{"compound": "Mg₅Ge", "space_group": "R32", "system": "(101̄0) facet, t_film = 9.4 Å", "method": "PBEsol", "remark": "doubtful: it includes the strain energy of another functional's geometry", "surface energy γ [J/m^2]": 0.64}